DFT results

GaAl₃N₂P₂ in P3m1, #156, (11-20) surface, 5.2 Å slab by DFT (PBEsol) -> E_vac − E_CBM 4.15 eV
RbInP in C2/m, (010) surface, 10.4 Å film by optB88-vdW -> E_vac − E_CBM 2.50 eV
MgHg₂S₃ in Cmc2₁, #36, (100) surface, 6.1 Å slab by HSE12 -> E_vac − E_CBM 3.57 eV
strontium selenite in Pnma, #62, (100) surface, 12.5 Å slab by TM (remark: doubtful: the run may have ended in a false, metastable or unconverged electronic or spin state) -> E_vac − E_CBM 2.85 eV